DFT results

AgCuS₃Sc₂Te [Cm, no. 8], with the lattice vectors of CuAgAl₂S₃Te by sX-LDA => calculated energy gap 1.32 eV
GeSe₂Sn [C2/m, no. 12], uniaxial [0001] strain of -1% by GGA-PBEsol => calculated energy gap 0.00 eV